Crystal; Space group; System; Method; WF [eV]
MgZr6Bi2 (10-10) surface; P-62m, no. 189; 20.2 Å thick layer; MGGAC; 3.50
Nb5V (010) surface; C2/m, no. 12; 6.8 Å thick layer; HSE12s; 4.72